{"formula": "Zn3WN4", "sg": "I-42m", "xc": "GGA-PBEsol", "lowest optical phonon at the zone centre (negative if imaginary) [cm⁻¹]": 141.0, "mean electronic relative permittivity": 7.171, "long-wavelength refractive index (mean over directions)": 2.678, "birefringence (extraordinary less ordinary index)": 0.020}
{"formula": "Mg3Zn2S3Se2", "sg": "R3m", "case": "at 2 GPa", "xc": "HSE", "calculated smallest direct gap [eV]": 3.269}